{"compound": "YInSc2N4", "space_group": "C2/m, No. 12", "method": "GLLB-SC", "calculated smallest direct gap [eV]": 2.775}
{"compound": "PbBa4O5", "space_group": "I4, No. 79", "system": "+1% biaxial strain parallel to (001)", "method": "GW (G0W0@HSE06)", "calculated smallest direct gap [eV]": 4.093}
{"compound": "ordered CdGeAs0.5P1.5", "space_group": "C2, No. 5", "system": "under uniaxial strain of -2% in the [100] direction", "method": "HSE06 hybrid DFT", "calculated smallest direct gap [eV]": 1.365, "ΔE vs. the undeformed cell [meV per atom]": 2.340, "applied uniaxial stress (σ > 0 for tension) [GPa]": -1.590}
{"compound": "CsNaNb2O6", "space_group": "Pm", "method": "TPSSh", "calculated smallest direct gap [eV]": 3.609}